According to DFT (r2SCAN), the Cu₂₇Se₁₆(100) surface [Pmm2, no. 25] has a surface energy per unit area of 0.41 J/m2.
At the DFT (r2SCAN) level, Cu₄Te₅Se [Pmmn, no. 59] shows a theoretical density of 6.72 g/cc, a signed distance to the hull of all other phases (positive above) of 84 meV per atom, a cohesive energy per atom of 2.96 eV/atom and a N(E_F) of 0.58 per eV per atom.
At the r2SCAN+rVV10 level, LuBi2InS6 [Pmn21] shows a theoretical density of 6.16 g/cc, a signed distance to the hull of all other phases (positive above) of 19 meV per atom and a cohesive energy per atom of 4.07 eV/atom.
At the DFT (r2SCAN) level, Mo6Os7Ir2N3 [Cm] shows a bulk modulus B of 376 GPa.